First-principles data

elementary step HCHO* → HCO* + H* on the Ru(0001) surface precovered by 3.1 Me-amd nm⁻², 1.59 nm² cell, Me-amd: N,N'-dimethylacetamidinate by harmonic transition-state theory on rev-vdW-DF2 (remark: this method missed its lab check on clean surfaces' barriers) => log10 k_fwd (s⁻¹) at 200 °C 13.0, log10 k_fwd (s⁻¹) at 300 °C 13.0, log10 k_fwd (s⁻¹) at 400 °C 13.0
reaction MoH2Cp2* → MoH2(cyclo[CCHCHCHCH])(Cp)* + H* on Mo/N-terminated β-Mo2N(001) by harmonic transition-state theory on optB88-vdW//rev-vdW-DF2 (remark: the same calculation in rev-vdW-DF2 missed its lab check on barriers; an adsorbate's ring lies on the surface, and has nearly left its metal; it probably has a faster way to split) => log10 k_fwd (s⁻¹) at 200 °C 8.0, log10 k_fwd (s⁻¹) at 300 °C 8.8, log10 k_fwd (s⁻¹) at 400 °C 9.3, log10 of the site-normalized backward rate constant in s⁻¹ at unit coverages, 300 °C 5.3
hydrogen loss from adsorbed HCOOH (HCOOH* → HCOO* + H*) on the Ir(211) slab carrying 1.6 preadsorbed C5H4Me groups per nm², lateral cell area: 1.82 nm² by harmonic transition-state theory on r2SCAN+rVV10//rev-vdW-DF2 (remark: the same calculation in rev-vdW-DF2 missed its lab check on clean surfaces' barriers) => log10 k_fwd (s⁻¹) at 200 °C 12.5, log10 k_fwd (s⁻¹) at 300 °C 12.6, log10 k_fwd (s⁻¹) at 400 °C 12.7, log10 of the site-normalized backward rate constant in s⁻¹ at unit coverages, 300 °C 0.1
the reaction N2H4* → NH2NH* + H* on Mo(321) precovered with 6.3 I per nm², 1.11 nm² cell by harmonic transition-state theory on r2SCAN+rVV10//rev-vdW-DF2 (remark: the same calculation in rev-vdW-DF2 missed its lab check on clean surfaces' barriers; the barrier may be too high, as the path starts above the reactants' lowest state) => log10 k_fwd (s⁻¹) at 200 °C 8.7, log10 k_fwd (s⁻¹) at 300 °C 9.4, log10 k_fwd (s⁻¹) at 400 °C 9.9, log10 of the site-normalized backward rate constant in s⁻¹ at unit coverages, 300 °C 0.7
the reaction CF4* → CF3* + F* on Pt(111) by harmonic transition-state theory on r2SCAN+rVV10//rev-vdW-DF2 (remark: the same calculation in rev-vdW-DF2 missed its lab check on barriers; may include the slab's own magnetism; the program warned about an electronic state) => log10 k_fwd (s⁻¹) at 200 °C -12.7, log10 k_fwd (s⁻¹) at 300 °C -8.3, log10 k_fwd (s⁻¹) at 400 °C -5.2, log10 of the site-normalized backward rate constant in s⁻¹ at unit coverages, 300 °C -5.8, reactive sticking coefficient at 300 °C (log10) -20.9
reaction Co(acac)2* → Co(CH3C(O)CHC(CH2)O)(acac)* + H* on Co/Si-terminated CoSi(100) precovered with 6.4 Cl per nm², 1.56 nm² cell, acac: acetylacetonate by harmonic transition-state theory on optB88-vdW//rev-vdW-DF2 (remark: the same calculation in rev-vdW-DF2 missed its lab check on clean surfaces' barriers; may be too fast, as any rise to the separated fragments isn't counted) => log10 k_fwd (s⁻¹) at 200 °C -5.3, log10 k_fwd (s⁻¹) at 300 °C -2.4, log10 k_fwd (s⁻¹) at 400 °C -0.3
reaction Rh(CH2CHCHCH2)(Cp)* + H* → Rh(CH2CHCHCH2)* + CpH* on Rh(111) precovered with 12.7 H per nm², lateral cell area: 1.57 nm² by harmonic transition-state theory on r2SCAN+rVV10//rev-vdW-DF2 (remark: the same calculation in rev-vdW-DF2 missed its lab check on clean surfaces' barriers; an adsorbate's ring lies on the surface, and has nearly left its metal; an adsorbed state may be short-lived; the barrier may be too low, as DFT didn't follow the whole path; the slab's lower magnetic state isn't used; may be too fast, as any rise to the separated fragments isn't counted) => log10 k_fwd (s⁻¹ per site, unit coverages) at 200 °C 4.8, log10 k_fwd (s⁻¹ per site, unit coverages) at 300 °C 6.3, log10 k_fwd (s⁻¹ per site, unit coverages) at 400 °C 7.3
CF2CCHCCF* → CCCHCCF2* + F* on Al/Cu-terminated θ-CuAl2(101) by harmonic transition-state theory on rev-vdW-DF2 (remark: this method missed its lab check on barriers; the surface itself rearranges) => log10 k_fwd (s⁻¹) at 200 °C 6.8, log10 k_fwd (s⁻¹) at 300 °C 8.0, log10 k_fwd (s⁻¹) at 400 °C 8.8, log10 of the site-normalized backward rate constant in s⁻¹ at unit coverages, 300 °C -9.0, reactive sticking coefficient at 300 °C (log10) 0.0
reaction Al(N(CH3)2)2I* → Al(N(CH3)2)I* + N(CH3)2* on Al-terminated D023-ZrAl3(110) by harmonic transition-state theory on r2SCAN+rVV10//rev-vdW-DF2 (remark: the same calculation in rev-vdW-DF2 missed its lab check on barriers) => log10 k_fwd (s⁻¹) at 200 °C 6.0, log10 k_fwd (s⁻¹) at 300 °C 7.3, log10 k_fwd (s⁻¹) at 400 °C 8.2, log10 of the site-normalized backward rate constant in s⁻¹ at unit coverages, 300 °C 3.1, reactive sticking coefficient at 300 °C (log10) 0.0
reaction Sc(MeCp)3* → Sc(cyclo[C(CH2)CHCHCHCH])(MeCp)2* + H* on Al/Sc-terminated Al3Sc(111) precovered with 2.5 CH3CH(CH2)CH3 per nm², lateral cell area: 2.03 nm² by harmonic transition-state theory on RPBE//rev-vdW-DF2 (remark: the surface itself rearranges; the layer rearranges into a higher form than its reference, and a lower one may exist; may be too fast, as any rise to the separated fragments isn't counted; the reactant is unbound in this method, so this means little) => log10 k_fwd (s⁻¹) at 200 °C -5.6, log10 k_fwd (s⁻¹) at 300 °C -2.4, log10 k_fwd (s⁻¹) at 400 °C -0.1
surface step SiH2N(C(CH3)(NCH3))(CH3)* → Me-amd* + SiH2* on the Ni/Si-terminated NiSi(010) surface (axes b < a < c), Me-amd: N,N'-dimethylacetamidinate by harmonic transition-state theory on rev-vdW-DF2 (remark: this method missed its lab check on barriers) => log10 k_fwd (s⁻¹) at 200 °C 8.9, log10 k_fwd (s⁻¹) at 300 °C 9.7, log10 k_fwd (s⁻¹) at 400 °C 10.2, log10 of the site-normalized backward rate constant in s⁻¹ at unit coverages, 300 °C 2.6
Ru–ligand bond scission on Al/Ru-terminated RuAl(110) (Ru(cyclo[CCHCHCHCH])* → Ru* + cyclo[CCHCHCHCH]*) by harmonic transition-state theory on rev-vdW-DF2 (remark: this method missed its lab check on barriers; an adsorbate's ring lies on the surface, and has nearly left its metal; no saddle, and the path may rise further) => log10 k_fwd (s⁻¹) at 200 °C -3.9, log10 k_fwd (s⁻¹) at 300 °C -0.8, log10 k_fwd (s⁻¹) at 400 °C 1.3
the reaction Al(acac)I* → AlI* + acac* on Al/Cu-terminated η2-CuAl(001) (axes b < c < a), acac: acetylacetonate by harmonic transition-state theory on optB88-vdW//rev-vdW-DF2 (remark: the same calculation in rev-vdW-DF2 missed its lab check on barriers) => log10 k_fwd (s⁻¹) at 200 °C -2.4, log10 k_fwd (s⁻¹) at 300 °C 0.7, log10 k_fwd (s⁻¹) at 400 °C 2.9, log10 of the site-normalized backward rate constant in s⁻¹ at unit coverages, 300 °C 7.3
the reaction Mo(N(CH3)2)4* → Mo(N(CH3)2)3* + N(CH3)2* on Si-terminated tetragonal MoSi2(112) precovered with 1.2 N(CH3)2 per nm², 1.65 nm² cell by harmonic transition-state theory on RPBE//rev-vdW-DF2 (remark: the saddle has no imaginary mode on a rigid slab; the barrier may be too low, as DFT didn't follow the whole path) => log10 k_fwd (s⁻¹) at 200 °C 12.8, log10 k_fwd (s⁻¹) at 300 °C 12.8, log10 k_fwd (s⁻¹) at 400 °C 12.8, log10 of the site-normalized backward rate constant in s⁻¹ at unit coverages, 300 °C -12.3, log10(s_r) at 300 °C, with s_r the reactive sticking coefficient without blocking by the layer -10.1
elementary step Si3H8(ads) + F(ads) → SiH3SiH2SiH2(ads) + HF(ads) on Si-terminated NbSi2(10-12) at a precoverage of 16.3 F nm⁻², lateral cell area: 1.53 nm² by harmonic transition-state theory on rev-vdW-DF2 (remark: this method missed its lab check on clean surfaces' barriers; the surface itself rearranges; the layer rearranges into a lower form than its reference; it may split as it lands; the layer rearranges into a higher form than its reference, and a lower one may exist; the layer has a lower arrangement that the search missed; may include a further rebuilding of the surface) => log10 k_fwd (s⁻¹ per site, unit coverages) at 200 °C -8.3, log10 k_fwd (s⁻¹ per site, unit coverages) at 300 °C -4.7, log10 k_fwd (s⁻¹ per site, unit coverages) at 400 °C -2.2
reaction acac* → CH3C(CH)O* + CH3CO* on Co/Si-terminated CoSi2(110), acac: acetylacetonate by harmonic transition-state theory on r2SCAN+rVV10//rev-vdW-DF2 (remark: the same calculation in rev-vdW-DF2 missed its lab check on barriers) => log10 k_fwd (s⁻¹) at 200 °C 7.2, log10 k_fwd (s⁻¹) at 300 °C 8.3, log10 k_fwd (s⁻¹) at 400 °C 9.1, log10 of the site-normalized backward rate constant in s⁻¹ at unit coverages, 300 °C 5.4